LDA predicts that cubic Zn3Pd [Pm-3m] has a density of states within about 0.2 eV of the Fermi level of 0.289 states/eV per atom and a mean Fermi velocity of 11.71 10⁵ m/s.

rVV10 predicts that a sheet of HfTi2Se6 [P-31m] (1 layer) has a density of states within about 0.2 eV of the Fermi level of 0.305 states/eV per atom.

PBEsol predicts that tetragonal ordered Hf0.5Ti0.5NbGe [I4mm] has a density of states within about 0.2 eV of the Fermi level of 0.501 states/eV per atom.

vdW-DF-cx gives monoclinic VMn2S4 [C2/m] a density of states within about 0.2 eV of the Fermi level of 0.833 states/eV per atom, a spin polarisation near the Fermi level of 31.31 % and a largest spin moment on one atom of 3.969 μB.